Calculated properties

bare Co(0001) slab, surface Co atom (bonded to 9 Co, and to F of the adsorbate; 0.1 Å above the adsorbate-free surface's top heavy atom; one of 6 alike) beside intact adsorbed WF6, at a coverage of 1.19/nm²; r2SCAN ΔSCF on r2SCAN+rVV10 geometries (remark: its lab check passed, but had no case like this; partly dissociated, with a bond stretched by over 18%; about the mean of a spin-split line); Co 2p3/2 CLS relative to the substrate component: -0.11 eV; initial-state contribution to the Co 2p3/2 core-level shift relative to the substrate peak: -0.16 eV; screening component of the substrate-referenced cobalt 2p3/2 binding-energy shift: 0.05 eV